We ran r2SCAN meta-GGA on the Mg-Sn pair (Mg(Ga)–Sn(Ga)) in zinc-blende GaAs (defect charge of 0) (remark: such values missed their lab check; one k-point can split like atoms by about 0.3 eV) and found that its As 3d initial-state CLS (binding-energy scale, perfect-crystal reference) of one atom at a distance of 1.6 Å from the defect centre is -0.17 eV, its initial-state As 3d BE shift vs. the perfect crystal (avg. of 2 atoms, 3.2 Å from defect center) is -0.53 eV, its initial-state As 3d BE shift vs. the perfect crystal (avg. of 2 atoms, 3.3 Å from defect center) is 0.30 eV, its As 3d initial-state CLS (binding-energy scale, perfect-crystal reference) of one atom at a distance of 4.3 Å from the defect centre is -0.57 eV and its As 3d initial-state CLS (binding-energy scale, perfect-crystal reference) of one atom at a distance of 4.4 Å from the defect centre is 0.31 eV.